Computed values

Within M06-SX, MgCdSSe (P3m1, trigonal) (1 GPa) is found to have a calculated smallest direct gap of 2.369 eV.
Within PBE0, Al$_4$BAs$_3$Sb$_2$ (R3m, rhombohedral) (1 GPa) is found to have a calculated smallest direct gap of 0.511 eV.